Computed values

interstitial H in amorphous In-Ga-Zn-O with an In:Ga:Zn atomic ratio of 3:1:2, mean value over samples | r²SCAN (remark: a learned potential made the glass; the activation energy is too high, to judge by measurements) | long-range migration barrier from the deepest site (charge +1): 1.28 eV
oxygen vacancy in amorphous In–Zn–O (In:Zn = 5:1), number of atoms: 174, sample index: 6 | HISS (remark: a learned potential made the glass; not checked against measurements; the highest saddle's energy is only estimated) | long-range migration barrier from the deepest site (charge +2): 1.40 eV
interstitial H in amorphous In-Ga oxide (In:Ga = 3:1), 180-atom sample no. 5 | HSE (remark: a learned potential made the glass; the activation energy is too high, to judge by measurements) | long-range migration barrier from the deepest site (charge +1): 1.60 eV
an O vacancy in amorphous Ga-Zn oxide (Ga:Zn = 5:1), 174-atom sample no. 8 | DD-PBE0 (remark: a learned potential made the glass; not checked against measurements) | long-range migration barrier from the deepest site (charge +2): 1.80 eV
an O vacancy in amorphous In-Ga oxide (In:Ga = 1:5), 180-atom sample no. 5 | HSE (remark: a learned potential made the glass; not checked against measurements) | long-range migration barrier from the deepest site (charge +2): 1.58 eV
interstitial H in amorphous In-Ga-Zn-O with an In:Ga:Zn atomic ratio of 1:4:1, number of atoms: 174, sample index: 1 | r²SCAN (remark: a learned potential made the glass; the activation energy is too high, to judge by measurements) | long-range migration barrier from the deepest site (charge +1): 1.24 eV
O-site vacancy in an amorphous InGaZnO$_4$ model cooled at 270 K/ps, number of atoms: 168, sample index: 2 | HISS (remark: a learned potential made the glass; not checked against measurements; corrected for the glass's own relaxation) | long-range migration barrier from the deepest site (charge +2): 2.03 eV
oxygen vacancy in amorphous In–Ga–O (In:Ga = 1:1), number of atoms: 180, sample index: 1 | HSE06 (relaxed in HSE06) (remark: a learned potential made the glass; not checked against measurements; the highest saddle's energy is only estimated) | long-range migration barrier from the deepest site (charge +2): 1.45 eV
oxygen vacancy in amorphous Ga–Zn–O (Ga:Zn = 1:2), number of atoms: 156, sample index: 2 | HISS (remark: a learned potential made the glass; not checked against measurements; corrected for the glass's own relaxation) | long-range migration barrier from the deepest site (charge +2): 1.99 eV
oxygen vacancy in amorphous indium–gallium–zinc oxide (In:Ga:Zn atomic ratio 2:1:1), number of atoms: 171, sample index: 6 | HISS (remark: a learned potential made the glass; not checked against measurements) | long-range migration barrier from the deepest site (charge +2): 1.40 eV
interstitial hydrogen in amorphous indium zinc oxide (In:Zn = 1:1), number of atoms: 162, sample index: 5 | HSE (remark: a learned potential made the glass; the activation energy is too high, to judge by measurements) | long-range migration barrier from the deepest site (charge +1): 1.38 eV
an O vacancy in amorphous In-Ga-Zn oxide (In:Ga:Zn = 1:1:4), 156-atom sample no. 5 | HSE (remark: a learned potential made the glass; not checked against measurements; corrected for the glass's own relaxation) | long-range migration barrier from the deepest site (charge +2): 1.38 eV